Calculations on WZnAl2(100) (I-4m2) (5.5 Å film) with DFT (PBEsol) yield an electronic density of states near the Fermi level (within about 0.2 eV) of 0.875 states/eV per atom. With rMS-RPBEl, we obtain for SrPt2SnAs(010) (P21/m) (8.9 Å film) an electronic density of states near the Fermi level (within about 0.2 eV) of 0.496 states/eV per atom. With HSE06 hybrid DFT, we obtain for PdCu2Sn2 (P-6m2) an electronic density of states near the Fermi level (within about 0.2 eV) of 0.213 states/eV per atom. Calculations on VMo(111) (Fd-3m) (10.5 Å film) with HSE06 hybrid DFT yield an electronic density of states near the Fermi level (within about 0.2 eV) of 0.760 states/eV per atom. Calculations on C54 titanium disilicide(110) (8.2 Å film) with DFT-LDA yield an electronic density of states near the Fermi level (within about 0.2 eV) of 0.603 states/eV per atom. Calculations on TaWGe(10-10) (P-62m) (18.3 Å film) with r²SCAN+SOC yield an electronic density of states near the Fermi level (within about 0.2 eV) of 0.442 states/eV per atom. Calculations on Pd3Ge4(11-20) (R-3m) (5.9 Å film) with DFT-LDA yield an electronic density of states near the Fermi level (within about 0.2 eV) of 0.433 states/eV per atom. With DFT (PBEsol), we obtain for a (100) slab of TiCo4Ge6 (about 9 Å thick (on the ordered crystal's own axes), with Pd for the outermost Co) an electronic density of states near the Fermi level (within about 0.2 eV) of 0.661 states/eV per atom.